LiCa3La3Mg6Au8Te6 (P4/nmm)
functional: PBEsol
incompressibility: 59 GPa